Task: estimate the DFT (r2SCAN) result for S substituting for Ni at the Σ9 (221)[1-10] symmetric tilt grain boundary in CsCl-type NiAl (1.35 solute atoms per nm²) (remark: a lower structure may exist).
Answer: nearest-neighbor S-Ni distance (shortest) 2.26 angstrom, nearest-neighbor S-Al distance (shortest) 2.39 angstrom and expansion normal to the boundary relative to the clean boundary 0.05 angstrom